Simulation summary

## MnMoO4 (space group Pnma, orthorhombic)
HSE06 results
calculated band gap: 3.45 eV

## HfAl2Ge (space group I4/mmm), no spin
r²SCAN results
V/N: 16.9 Å3/atom

## W3Se5S5 (space group P21)
HSE06 results
calculated band gap: 1.61 eV

## AuSbO (space group C2/c, monoclinic)
r2SCAN+rVV10 results
ρ_calc: 9.92 g cm⁻³
energy relative to competing phases: 292 meV per atom
crystal binding energy relative to isolated atoms: 3.67 eV per atom
D(E_F): 0.18 per eV per atom

## CuHf2O5 (space group P212121, orthorhombic)
r²SCAN results
largest atom-resolved magnetic moment: 0.63 μ_B
magnetization: 0.00 T
energy of the lowest non-ferromagnetic order relative to the ferromagnetic state: -33 meV per magnetic atom

## TbMn4Fe8 (space group Fmm2, orthorhombic)
r²SCAN results
V/N: 13.8 Å3/atom

## Cr2Sn2S5 (space group P2/c, monoclinic)
HSE06+D3 results
largest atom-resolved magnetic moment: 2.80 μ_B
magnetization: 0.00 T
energy of the lowest non-ferromagnetic order relative to the ferromagnetic state: -2 meV per magnetic atom

## Cu20Zn3Be7O40 (space group I-4m2, tetragonal)
r²SCAN results
remark: the magnetic order is undecided
largest atom-resolved magnetic moment: 1.03 μ_B
magnetization: 0.73 T
energy of the lowest non-ferromagnetic order relative to the ferromagnetic state: 0.0 meV per magnetic atom

## Ag2Be2SnS5 (space group P2/m, monoclinic)
r2SCAN+rVV10 results
net magnetization: 0.00 Bohr magnetons per atom

## Pt2ThO4 (space group I41/a, tetragonal)
r²SCAN results
V/N: 13.0 Å3/atom

## RuPoBr6 (space group P-31c)
r2SCAN+rVV10 results
formation energy per atom: -0.42 eV per atom

## La2Co3CuGe4 (space group P-4m2, tetragonal), (102)-oriented surface
r²SCAN results
E_surf: 1.25 J m⁻²